DFT results

r2SCAN+rVV10 predicts that the reaction MoOF4 → MoOF3* + F* on bare Ru(0001) (1.01 nm² cell) has a Mo-F distance at the transition state (a bond that the reaction breaks) of 2.62 Å, a lower bound on the transition state's imaginary frequency of 89 cm-1 and a zero-point correction to the transition-state energy (relative to the separated reactants) of -0.02 eV.
r2SCAN+rVV10 predicts that the reaction MoF6 → MoF5* + F* on bare cubic TaN(100), distorted (1.54 nm² cell) (remark: a structure isn't fully relaxed; the ideal slab's distortion is peculiar to this cell) has a Mo-F distance at the transition state (a bond that the reaction breaks) of 2.27 Å, a lower bound on the transition state's imaginary frequency of 168 cm-1 and a zero-point correction to the transition-state energy (relative to the separated reactants) of 0.01 eV.
r2SCAN+rVV10 predicts that the reaction MoF6 → MoF4* + F* + F* (in which further bonds part too) on clean TiC(100) (1.21 nm² cell) (remark: other bonds change too; the saddle covers only part of the step; the saddle may be that of another motion) has a Mo-F distance at the transition state (a bond that the reaction breaks) of 2.11 Å, a lower bound on the transition state's imaginary frequency of 103 cm-1 and a zero-point correction to the transition-state energy (relative to the separated reactants) of 0.03 eV.
r2SCAN+rVV10 predicts that the etch step *MoOF + *F → MoOF2(g) (the Mo is an adatom, and takes F from the terrace) on (110) surface of molybdenum carrying 8.0 F per nm² on the terrace (1.12 nm² cell) (remark: other bonds change too) has a Mo-F distance at the transition state (a bond that the reaction forms) of 2.50 Å, a Mo-F distance at the transition state (a bond that the reaction breaks, shorter of two) of 2.75 Å, a Mo-F distance at the transition state (a bond that the reaction breaks, longer of two) of 3.47 Å and a lower bound on the transition state's imaginary frequency of 222 cm-1.